DFT results

Q: What does DFT (r2SCAN) give for La2CoNiCu2Si4 (P21/m) (2 + 2 superlattice)?
A: The volume is 16.5 Å³/atom.

Task: estimate the DFT-PBEsol result for trigonal PtAuAg2 (P-3m1, No. 164) (3:3 superlattice).
Answer: volume 16.2 Å³/atom

Q: What does PBEsol+DMFT give for tetragonal Zr4Mn3Rh (P4/mmm, No. 123) (remark: doubtful: the result may owe much to the strain of another method's geometry)?
A: The highest long-lived on-site d-electron moment in the paramagnetic (PM) phase is 2.063 Bohr magnetons and the max. d-shell μ_inst is 2.750 Bohr magnetons.

Task: estimate the mBEEF result for orthorhombic Ba2Ca2Mg3Cd (Cmm2, No. 35) (2:2 superlattice).
Answer: N(E) within ~0.4 eV of E_F 0.854 states/eV per atom

Q: What does hybrid DFT (HSE06) give for a sheet of Pb2Bi2S5?
A: The valence band maximum below the vacuum level is 6.56 eV.

Q: What does BEEF-vdW give for rhombohedral CdCN2 (R-3m, No. 166)?
A: The median optical excitation energy is 6.605 eV.

Task: estimate the DFT (r2SCAN) result for TiCuAu (P6/mmm) (2 + 2 superlattice).
Answer: volume 15.3 Å³/atom

Q: What does DFT (r2SCAN) give for cubic PtCo3 (Pm-3m, No. 221)?
A: The magnetic moment per atom is 1.57 μB per atom.

Q: What does LAK give for tetragonal Ti2ON (P4/mmm, No. 123)?
A: The N(E) within ~0.4 eV of E_F is 0.541 states/eV per atom.

Q: What does r2SCAN-L give for tetragonal Nb2CrIr (P4/mmm, No. 123)?
A: The N(E) within ~0.4 eV of E_F is 0.748 states/eV per atom.

Task: estimate the DFT-PBEsol result for trigonal Zr6CN (P312, No. 149).
Answer: N(E) within ~0.4 eV of E_F 0.862 states/eV per atom

Q: What does PET-OMat-S (machine-learned potential) give for SrLiIn2Sn (I4mm)?
A: The incompressibility is 30 GPa.

Task: estimate the MACE-MPA-0 (machine-learned potential) result for trigonal Zr3Ti3CN2 (P-31m, No. 162) (2:2 superlattice).
Answer: incompressibility 146 GPa

Task: estimate the DFT-PBEsol result for monoclinic HfZrAl (C2/m, No. 12) (2:2 superlattice).
Answer: N(E) within ~0.4 eV of E_F 0.850 states/eV per atom

Task: estimate the r2SCAN+rVV10 result for trigonal HfTiS4 (P-3m1, No. 164) (1:1 superlattice).
Answer: calculated band gap 0.56 eV

Task: estimate the DFT (r2SCAN) result for marcasite-type OsN2.
Answer: θ_D from elastic constants 674.2 K